According to DFT-r2SCAN, the F_i-O_i associate in 4H-CSi (4H structure, charge state +1, at the carbon site coordinated by 4 silicon atoms at 1.88 to 1.90 Å) (remark: such values missed their lab check) has an initial-state Si 2p binding-energy shift from the perfect crystal (one atom 3.0 Å from the defect's centre) of 0.51 eV, an initial-state Si 2p binding-energy shift from the perfect crystal (one atom 3.1 Å from the defect's centre) of 0.52 eV, an initial-state C 1s binding-energy shift from the perfect crystal (mean over 2 atoms 3.1 Å from the defect's centre) of 0.68 eV, an initial-state C 1s binding-energy shift from the perfect crystal (mean over 2 atoms 3.5 Å from the defect's centre) of 0.39 eV, an initial-state C 1s binding-energy shift from the perfect crystal (one atom 3.8 Å from the defect's centre) of 0.90 eV and an initial-state Si 2p binding-energy shift from the perfect crystal (one atom 5.5 Å from the defect's centre) of 0.53 eV.
At the DFT-r2SCAN level, Ge on Si's site next to Ge on Si's site in α-quartz SiO2 (space group P3221) (charge 0) (remark: such values missed their lab check) shows an initial-state Si 2p binding-energy shift from the perfect crystal (one atom 3.8 Å from the defect's centre) of -0.01 eV, an initial-state Si 2p binding-energy shift from the perfect crystal (one atom 3.9 Å from the defect's centre) of 0.02 eV, an initial-state Si 2p binding-energy shift from the perfect crystal (one atom 4.1 Å from the defect's centre) of -0.04 eV, an initial-state O 1s binding-energy shift from the perfect crystal (one atom 4.4 Å from the defect's centre) of 0.05 eV, an initial-state Si 2p binding-energy shift from the perfect crystal (one atom 4.5 Å from the defect's centre) of -0.03 eV and an initial-state O 1s binding-energy shift from the perfect crystal (one atom 4.7 Å from the defect's centre) of 0.06 eV.
At the DFT-r2SCAN level, the Sb_Si-Cl_i associate in Si (q = 0) (remark: such values missed their lab check; one k-point can split like atoms by about 0.3 eV; the frozen core may make Si's shifts 10 to 20% too large) shows an initial-state Si 2p binding-energy shift from the perfect crystal (mean over 2 atoms 4.0 Å from the defect's centre) of 0.01 eV, an initial-state Si 2p binding-energy shift from the perfect crystal (mean over 2 atoms 4.1 Å from the defect's centre) of 0.00 eV, an initial-state Si 2p binding-energy shift from the perfect crystal (mean over 2 atoms 4.4 Å from the defect's centre, the lower in value of 2 sorts there) of 0.07 eV, an initial-state Si 2p binding-energy shift from the perfect crystal (mean over 2 atoms 4.4 Å from the defect's centre, the higher in value of 2 sorts there) of 0.13 eV, an initial-state Si 2p binding-energy shift from the perfect crystal (one atom 4.5 Å from the defect's centre) of 0.13 eV and an initial-state Si 2p binding-energy shift from the perfect crystal (one atom 4.6 Å from the defect's centre, the lower in value of 2 sorts there) of 0.05 eV.